Simulation summary

Within transition-state theory on ωB97M-V//r²SCAN+rVV10, the reaction O-[C3H9Si]* + SiH(NMe2)3 → O-SiH(NMe2)2* + [C3H9Si]NMe2 (SiH(NMe2)3 = tris(dimethylamino)silane) at a full inhibitor layer of (dimethylamino)trimethylsilane (bound by SiMe3(NMe2) + H* → SiC3H9* + C2H7N; 2.8 per nm²), less one molecule per cell, on amorphous SiO2 with 4.1 OH per nm² (1.45 nm² cell, gas at 10 Pa) (remark: not checked against measurements; one patch of a glass that a learned potential made; the slab has a lower form; with estimated vibrations) is found to have a log10 k_fwd (k_fwd in s⁻¹, adsorbed reactant) at 250 °C of -10.4.